DFT results

HSE06 + SOC run on rhombohedral AlZnSbTe (No. 160) finished: undoped Seebeck coefficient (900 K) = -288 μV/K